DFT results

Formula	Space group	Case	Method	Remark	Result
beta-Si<sub>3</sub>N<sub>4</sub>	-	vacancy–germanium complex (V<sub>N</sub>–Ge<sub>Si</sub>), N site surrounded by 3 Si atoms averaging 1.74 Å away, m<sub>tot</sub>(q = -2) = 1 μB, m<sub>tot</sub>(q = -3) = 0 μB, q = -2 not in its ground-state configuration	HSE06	it has rearranged away from the named sites	transition level above valence band (-2/-3) 4.07 eV; transition level below conduction band (-2/-3) 1.70 eV
Pt	Fm-3m, #225	freestanding 4.07 nm (111) film, 18 monolayers	RPBE on rescaled PBEsol geometries	this method missed its lab check on elements' work functions	work function 5.56 eV
Mg/Ta co-substituted wurtzite GaN with cation-site fractions of 4.17% Mg and 2.08% Ta	-	zero pressure, one Ga<sub>45</sub>Mg<sub>2</sub>TaN<sub>48</sub> SQS, single-domain state	HSE06	not checked against measurements	elastic constant C11 352 GPa; elastic constant C12 132 GPa; elastic constant C13 98 GPa; elastic constant C33 375 GPa; elastic constant C44 96 GPa
bare tungsten(110)	-	reaction Ru(acac)2(CO)2 → Ru(acac)(CO)2* + acac* (Ru(acac)2(CO)2 = bis(acetylacetonato)dicarbonylruthenium), 1.48 nm² supercell	r²SCAN+rVV10	this method missed its lab check on barriers; crowded by its periodic images; the saddle covers only part of the step	transition-state energy (relative to the separated reactants) -5.97 eV
otherwise H-saturated Si(001)(2×1) containing rebonded SB steps	-	reaction Ge2H6(g) → GeH3* + GeH3* (dissociative adsorption) at two neighbouring rebonded atoms at a step's foot (bare Si and bare Si), 4.73 nm² surface cell	RPBE//r²SCAN+rVV10	not checked against measurements	adsorption energy before reaction (negative if bound) 0.07 eV; reaction energy (from the separated reactants to the product, at the best site found) -2.09 eV
ZnS	P6<sub>3</sub>mc, #186	shear displacement of 1/3[-1-123] across the (11-22) slip plane, interplanar spacing 1.22 Å at the slip plane	PBEsol on r²SCAN geometries	not checked against measurements	unstable stacking fault energy (also relaxed sideways) 1205 mJ/m²
bond scission of adsorbed BH<sub>2</sub> that gives BH* and H* on nickel (111)	-	-	RPBE//rev-vdW-DF2	-	activation barrier from the adsorbed reactant 0.15 eV
amorphous SiO2 with 4.1 OH per nm²	-	reaction O-H* + HfI4 → O-HfI3* + HI at a full inhibitor layer of bis(dimethylamino)dimethylsilane (bound by SiMe2(NMe2)2 + H* → SiC4H12N* + C2H7N; 2.1 per nm²), less one molecule per cell,, 1.45 nm² cell, gas at 10 Pa	transition-state theory on HSE06-D3(BJ)//r²SCAN+rVV10	not checked against measurements; an unconfirmed saddle; one patch of a glass that a learned potential made; the reference layer relaxed to a lower form; the separated products may be too high; the slab has a lower form; with estimated vibrations	log10 of the net rate per site in s⁻¹, ignoring competing reactions (150 °C) 3.9; log10 of the net rate per site in s⁻¹, ignoring competing reactions (250 °C) 3.5; log10 of the net rate per site in s⁻¹, ignoring competing reactions (350 °C) 2.8
isolated neutral O–Ag atom pair	-	different orbitals for different spins, lowest state found	scalar-relativistic r²SCAN	-	net number of unpaired spins (1.8 Å apart) 1
(2×1)-reconstructed Si<sub>0.5</sub>Ge<sub>0.5</sub>(100) surface with each dimer atom terminated by one hydrogen atom	-	etch step (*Ge)(*Si)SiH2 + H(g) → (*Ge)SiH3 + *Si• (H• breaking the Si-Si back bond; once the site has reacted with 1 H2), at a site with one Si that starts bonded to H at 1.49, H at 1.49, Si at 2.35 and Ge at 2.39 Å, whose 2.35 Å bond breaks, 1.22 nm² cell	HSE06-D3(BJ)//r²SCAN+rVV10	its k-points omit Γ, so the gap may be too wide; one random arrangement of the alloy	calculated gap of the thin slab with its surface states (before the step) 2.14 eV; highest occupied level of the slab (before the step, relative to vacuum) -5.26 eV; lowest unoccupied level of the slab (before the step, relative to vacuum) -3.12 eV; calculated gap of the thin slab with its surface states (with the products adsorbed) 1.17 eV
the gas-phase abstraction GeCl4 + SiH3 → GeCl3 + SiH3Cl	-	-	ωB97M-V//ωB97X-D3(BJ)	-	reaction enthalpy at 298 K -80.8 kJ/mol; Gibbs energy of reaction at 100 °C and 1 bar -88.7 kJ/mol; Gibbs energy of reaction at 200 °C and 1 bar -90.7 kJ/mol; Gibbs energy of reaction at 300 °C and 1 bar -92.6 kJ/mol; Gibbs energy of reaction at 400 °C and 1 bar -94.5 kJ/mol
OH-terminated amorphous HfO<sub>2</sub> (6.7 OH nm⁻²)	-	full inhibitor layer of 1-hexyne (bound by BuCCH + OH* → C6H9* + H2O), 1.19 nm² supercell, coverage of 5.0 molecules/nm²	optB88-vdW//r²SCAN+rVV10	r2SCAN+rVV10 missed its lab check on layers' densities and losses; one patch of a glass that a learned potential made; the full layer is unfavourable at 200 °C and 100 Pa	mean reaction energy per molecule 0.60 eV; reaction energy of putting back the most weakly held molecule 0.63 eV
the gas-phase ion-pair formation e⁻ + SnH2(vinyl) → SnH2⁺ (as loosely held pieces) + C2H3⁻ + e⁻	-	-	r²SCAN-D4//ωB97X-D3(BJ)	not checked against measurements	thermochemical threshold energy at 0 K 9.39 eV
bare Mo(110)	-	reaction MoOF4 → MoOF4* (between the inhibitors) at a full inhibitor layer of butanethiol (bound by BuSH → C4H9S* + ½ H2; 5.9 per nm²), less one molecule per cell,, 1.54 nm² cell, gas at 10 Pa	transition-state theory on rev-vdW-DF2//r²SCAN+rVV10	not checked against measurements; from a constrained structure, not a true saddle; the adsorbed precursor is ionized, so this holds only at about one per cell; the inhibitors move aside, over an unknown barrier; the top may be a constrained point on the way into the layer; with estimated vibrations	log10 of the rate constant of the reaction from the adsorbed state in s⁻¹ (400 °C) 9.6
OH-terminated amorphous TiO<sub>2</sub> (4.1 OH nm⁻²)	-	(benzene)(1,3-cyclohexadiene)ruthenium adsorbed, 1.46 nm² supercell	r²SCAN+rVV10	not checked against measurements; one patch of a glass that a learned potential made	molecular adsorption energy (negative if bound) -1.12 eV
CH<sub>3</sub>C adlayer on Si-terminated Mo<sub>5</sub>Si<sub>3</sub>(110)	-	surface cell area 1.01 nm²	RPBE//rev-vdW-DF2	not checked against measurements; at best metastable in rev-vdW-DF2; a forced packing, past saturation	mean formation energy per adsorbate (10.9 per nm², against CH4(g) and H2(g)) 3.39 eV; mean formation energy per adsorbate (11.9 per nm², against CH4(g) and H2(g)) 3.76 eV